First-principles data

Calculations on Ta_3/ML-MoSe₂ (ML = monolayer) with r2SCAN+rVV10 (remark: this method missed its lab check; reactions weren't searched for, so a lower one may exist) yield an energy of the surface-bond-breaking configuration relative to the lowest-energy intact configuration of -5.35 eV.